First-principles data

| Compound | Symmetry | Case | Functional | Remark | Result |
|---|---|---|---|---|---|
| Ti6O2N | P-31m | (10-11) facet, terminated by Ti over O, Ti and N | r²SCAN | - | E_vac − E_F 2.80 eV |
| ordered Mg0.75Zn0.25O | Pmmm | (102) facet, terminated by Mg3ZnO4 over Mg3ZnO4, from the bulk band edges | r²SCAN | - | electron affinity χ 1.17 eV |
| calcium bismuth platinum oxide (Ca2BiPtO6) | P21/c | (111) facet, terminated by O over 3 O, O and Ca | r²SCAN | - | mean in-plane tensile surface stress 1.2 N/m |
| barium aluminum oxide (Ba3AlO5) | I4/mcm | (110) facet, terminated by a half-occupied layer of O over Ba and, on the other side, terminated by a half-occupied layer of O over Ba2Al2O4 | r²SCAN | - | average surface formation energy 0.71 J m-2; mean tensile surface stress τ (in-plane average) 0.0 N/m |
| rubidium indium sulfide (RbInS2) | C2/c | (111) facet, terminated by In over 2 Rb | r2SCAN+rVV10 | - | E − E_VBM of occupied surface states 0.95 eV; E_CBM − E_SS (lowest unoccupied surface state) 0.58 eV; mean in-plane tensile surface stress -0.1 N/m |
| Ta2O5 | C2/m | (311) surface, ending in half a plane of O over Ta, half a plane of O and O | r²SCAN | - | mean in-plane tensile surface stress -1.4 N/m |
| aluminum nitride (AlN) | P42/mnm | O_N | r2SCAN with HSE06 band edges | further charges may be stable | (+/-) CTL above the VBM 4.81 eV; (+/-) CTL below the CBM 0.39 eV |
| MoS2 | P63/mmc | Cl on S's site, in the growth that favours it most | r2SCAN+rVV10 with HSE06 band edges | further charges may be stable; The perfect crystal gains by a distortion that a defect or a carrier set off in another calculation, so it is probably unstable at 0 K, and these numbers are for the undistorted form | midgap formation energy 1.35 eV |